Calculated properties

We ran GGA-PBEsol on In at the Sn position (In_Sn) (6-fold site) in LaRh6Sn4 [P-6m2, #187] (12.5% In substitution) and found that its DOS near E_F (about ±0.4 eV) is 0.518 states/eV per atom. We ran r2SCAN meta-GGA on Ga2GeO5 [Pnnm, #58] and found that its ΔH_f is -2.0 eV atom⁻¹. When LuCd8S9 [R3m] (far pair) is calculated with r2SCAN+D4 (remark: doubtful), the defect pairing energy (negative when pairing is favourable) is 0.310 eV. When Sr3CoC3P3 [P63/m, #176] is calculated with GGA-PBEsol, the volume is 21 Å^3/atom. When BaNiO2(100) [Cmcm, #63] (8.4 Å thick) is calculated with HSE06 hybrid DFT, the calculated smallest valence-to-conduction band gap at the same k-point is 1.396 eV. When Ni2SnSb(11-20) [P-6m2, #187] (9.8 Å thick) is calculated with HSE06 hybrid DFT (remark: doubtful: it includes the strain energy of another functional's geometry), the surface energy γ is 1.3 J/m^2. When MnZrS3 [P21/m, #11] is calculated with optB86b-vdW, the magnetic moment per atom is 1.0 μB per atom. We ran GGA-PBEsol on Y at the Nb position (Y_Nb) in wolframite-type ScNbO4 (sublattice concentration 1/4) and found that its net spin magnetization integrated over the cell is 2 Bohr magnetons and its maximum spin magnetic moment on a single atom is 0.222 Bohr magnetons. When HfCo4As2(100) [P42/mnm, #136] (10.4 Å thick) is calculated with HISS (remark: doubtful), the WF is 4.7 eV. When Ni at the W position (Ni_W) in tetragonal WO3 [P4/ncc, #130] (12.5% Ni substitution) is calculated with r2SCAN meta-GGA, the net spin magnetization integrated over the cell is 2 Bohr magnetons. When BaBiBO4(110) [C2/m, #12] (9.5 Å thick) is calculated with GGA-PBEsol, the surface energy γ is 0.7 J/m^2. We ran HSE06 hybrid DFT on the (101) surface of PtTe [P42/mmc] (10.2 Å film) and found that its calculated smallest valence-to-conduction band gap at the same k-point is 0.876 eV. When Mo at the Bi position (Mo_Bi) in Ca2BiO4 [I41/amd, #141] (sublattice concentration 1/4) is calculated with HSE06 hybrid DFT, the DOS near E_F (about ±0.4 eV) is 0.085 states/eV per atom, the spin polarisation near the Fermi level is -96.09 %, the net spin magnetization integrated over the cell is 1 Bohr magnetons and the maximum spin magnetic moment on a single atom is 0.120 Bohr magnetons. When LiCaCoH6(110) [F-43m, #216] (4.7 Å thick) is calculated with r2SCAN meta-GGA, the surface energy γ is 0.6 J/m^2. We ran HSE06 hybrid DFT on Mn3Rh(111) [Pm-3m, #221] (10.3 Å thick) and found that its calculated bandgap energy is 0.0 eV. When BSi2P [I-42d] is calculated with HSE06 hybrid DFT, the calculated bandgap energy is 1.0 eV. When Pb3Sn3Se2Te4 [C2/m, #12] is calculated with r2SCAN meta-GGA, the ΔH_f is -0.4 eV atom⁻¹. When Lu at the Hf position (Lu_Hf) in Ba3Hf2O7 [I4/mmm, #139] (sublattice concentration 1/4) is calculated with PBEsol+U (remark: doubtful: the moment doesn't fit the electron count, so bands are partly filled on this k-mesh), the net spin magnetization integrated over the cell is 0.571 Bohr magnetons and the maximum spin magnetic moment on a single atom is 0.138 Bohr magnetons. We ran DD-r2SCANH on KAgF4 [I4/mcm, #140] (remark: doubtful) and found that its calculated largest spacing between adjacent energy levels near the Fermi level is 6.969 eV. When the (10-11) surface of Ac2S2Te [P-3m1] (11.1 Å film) is calculated with HISS, the valence band maximum below the vacuum level is 3.3 eV. We ran r2SCAN+rVV10 on Se at the Mo position (Se_Mo) in ZnMoO4 [P2/c, #13] (sublattice concentration 1/4) and found that its calculated largest spacing between adjacent energy levels near the Fermi level is 2.087 eV and its calculated occupied-unoccupied gap is 2.087 eV. Experiment gives undoped ZnMoO4 (wolframite, P2/c) a band gap of 3.22 eV. We ran r2SCAN meta-GGA on Rh4Cu [I4/m] and found that its ΔH_f is 0.0 eV atom⁻¹. When RbSc5Te7Se [Cm, #8] is calculated with PET-OMat-S (machine-learned potential), the incompressibility is 30 GPa. We ran r2SCAN meta-GGA on a neutral vacancy on the Sn sublattice (V_Sn) (site 2 of 5) in Au4AgCu2Sn5 [P3m1, #156] (36-atom host supercell) and found that its mean outward relaxation of the nearest neighbours around the defect is -0.043 Å and its maximum host-atom displacement is 0.106 Å.